Computed values

Task: estimate the transition-state theory on optB88-vdW//r2SCAN+rVV10 (no better than guessing on published processes) result for the initial uptake of bis(tert-butylimido)bis(dimethylamido)molybdenum after the inhibitor 3-hexyne (100 Pa; a full layer wherever it stays) on TiN(100) (bare) versus OH-terminated a-Al2O3 at 7.2 per nm² (precursor at 10 Pa) (remark: r2SCAN+rVV10 missed its lab check on sticking probabilities; first steps on ideal surfaces, not a film's selectivity; one patch of a glass that a learned potential made; the limits are for a further step that takes 1 s or no time; the slab has a lower form; this approach missed its lab check on selectivity; uptake on TiN(100) is rough).
Answer: lower bound on log10 of the TiN(100):Al2O3 uptake-rate ratio at 350 °C -24.5 and upper bound of the log10 uptake-rate ratio of TiN(100) to Al2O3 at 350 °C -22.2

Q: What does r2SCAN-D4/SMD//B3LYP-D4 with no outer waters and a literature proton hydration energy give for the reaction [TaO(OH)3(H2O)2](aq) ⇌ [TaO(OH)4(H2O)]⁻(aq) + H⁺(aq) (remark: the same calculation in ωB97M-V/SMD missed its lab check; the method's mean absolute error on like measurements is 4.0 log units)?
A: The acid dissociation exponent at 25 °C is 6.2.

Task: estimate the RPBE ΔSCF on r2SCAN+rVV10 geometries result for a C atom (bonded to H, 2 C and Ir; C-C 1.43 to 1.44 Å, C-Ir 2.11 Å; one of 2 alike) of gaseous (1,3-cyclohexadiene)(methylcyclopentadienyl)iridium (Ir(MeCp)(chd)) (isolated molecule) (remark: its lab check passed, but lacked some of these elements).
Answer: C 1s core-electron binding energy (CEBE) relative to vacuum after calibration to a single measured line 289.87 eV and shift in C 1s core ionisation energy relative to carbon attached to 4 H in CH4 gas -0.97 eV

Task: estimate the PBEsol ΔSCF on HSE06 geometries result for an Al atom (bonded to 4 O at 1.73 to 1.78 Å; 4.8 Å from the defect's centre; 0.9 Å into the amorphous Al2O3 from the interface) at interstitial H (charge -1; 0.5 Å into the amorphous Al2O3 from the interface) in a stack of Al2O3 on SiO2 (both amorphous) (remark: atoms' shifts narrowly missed their lab check; one small model of the interface; includes a wider rearrangement of the stack; the frozen core made Al's shifts 12% off in test molecules; not converged with the cell's size).
Answer: Al 2p binding energy shift relative to the average inside the defect-free amorphous Al2O3 -0.65 eV and initial-state contribution to the Al 2p core-level shift relative to the mean line position inside defect-free amorphous Al2O3 -0.82 eV

Q: What does transition-state theory on r2SCAN+rVV10 give for the reaction [C4H7O2]* + Mo(CO)6 → [C4H7O2]Mo(CO)5* + CO at a full inhibitor layer of butanoic acid (bound by nPrCOOH + OH* → C4H7O2* + H2O; 3.4 per nm²) on amorphous SiO2 with 4.1 OH per nm² (1.45 nm² cell, gas at 10 Pa) (remark: not checked against measurements; an unconfirmed saddle; one patch of a glass that a learned potential made; the slab has a lower form; with estimated vibrations)?
A: The Arrhenius activation energy of the reaction from the adsorbed state at 250 °C is 0.96 eV, the lg(A/s⁻¹) for the forward reaction of the adsorbed reactant, T = 250 °C is 12.8, the base-10 logarithm of the unimolecular rate constant from the adsorbed state in s⁻¹ at 250 °C is 3.6, the log10 of the rate constant of the reverse reaction in s⁻¹ at 250 °C is 11.3 and the log10 of the reactive sticking probability at 250 °C is -8.7.

Task: estimate the HISS result for a vacant O site near the interface of the Hf0.5Zr0.5O2/SiO2 stack on the (001) face of Si (2.3 Å into the amorphous SiO2 from interface 3, the second interface of SiO2 with Hf0.5Zr0.5O2, at a site bonded to 2 Si, Fermi level at the VBM of Si, against O2 molecules) (remark: one site in one model; not converged with the cell's size; not checked against measurements).
Answer: defect formation energy E_f for q = +1 6.85 eV

Q: What does ωB97M-V/SMD//B3LYP-D4 give for the second transition state in the aqueous cleavage of the Si-O bond of Si(OH)2-O in the ring Si(OH)2O(SiH2O)3 (a cluster model of SiO2) by H3PO4 (3 further explicit waters, etchant at 1 mol/L, associative path; at this point: H transfer)?
A: The Wiberg bond index of the Si–O bond to the leaving group is 0.43, the intrinsic atomic orbital partial charge on the central silicon atom is 1.86 e and the IAO partial charge of the leaving oxygen atom is -0.91 e.

Q: What does PBE0-D3(BJ)/SMD//B3LYP-D4 with 12 explicit outer waters give for the aqueous half-reaction [Sn(OH)3(H2O)3]⁺ + 2 H⁺ + 2 e⁻ ⇌ [Sn(OH)(H2O)3]⁺ + 2 H2O (remark: the method's mean absolute error on like measurements is 0.19 V; a structure keeps a stray imaginary mode)?
A: The standard-state reduction potential referenced to SHE is 0.21 V.

Task: estimate the DFT (r2SCAN) result for Al_i in a-Si:H ([H] = 10 at.%) (charge +1, mean over cells) (remark: a learned potential made the glass; a saddle is unconfirmed).
Answer: net spin moment at the transition state of migration 0 μ_B, minimum Al–neighbour separation at the saddle point of the migration path 2.19 Å and distortion energy of the amorphous matrix at the saddle point for migration 1.47 eV

Task: estimate the B2GP-PLYP-D3(BJ)//ωB97X-D3(BJ) result for the gas-phase dissociative ionization e⁻ + GaCl2(Me-amd) → GaCl(Me-amd)⁺ + Cl + 2 e⁻ (Me-amd: N,N'-dimethylacetamidinato) (remark: not checked against measurements).
Answer: 0 K thermochemical threshold energy 10.51 eV

Task: estimate the LAK on r2SCAN geometries result for a Ga atom (neighbours O at 1.80, 1.83 and 1.90 Å; H at 1.68 Å; nearest metal Zn at 3.16 Å; 1.68 Å from the defect) at an O vacancy holding one H (charge 0; as H on metal; the missing O was bonded to 2 In, 1 Ga and 1 Zn; nearest metals Ga at 2.0 Å, In at 2.1 Å, In at 2.2 Å, Zn at 2.4 Å and In at 3.4 Å) in amorphous In-Ga-Zn oxide (In:Ga:Zn = 5:1:3) (remark: not checked against measurements; a learned potential made the glass; the isotropic part lacks core polarization; this form is never the stable one in HSE06).
Answer: ⁶⁹Ga isotropic hyperfine coupling constant 97.0 MHz, smallest-magnitude principal value of the ⁶⁹Ga hyperfine tensor 86.0 MHz, intermediate-magnitude principal value of the ⁶⁹Ga hyperfine tensor 87.0 MHz and principal value of A(⁶⁹Ga) with the largest magnitude 117 MHz

Q: What does LAK + Landauer transport give for fcc Cu Σ5 (210)[001] symmetric tilt grain boundary with Al segregant (substituting for Cu, 1.17 solute atoms per nm²) (remark: the same calculation in r2SCAN missed its lab check on pure metals' clean boundaries; may not be converged)?
A: The solute-induced increase in specific grain boundary resistance is -0.009 fΩ m², the specific resistance (resistance × area) is 0.136 fΩ m², the mean reflection coefficient for electrons is 13.6 % and the areal Landauer conductance is 0.9971 ×10¹⁵ S/m².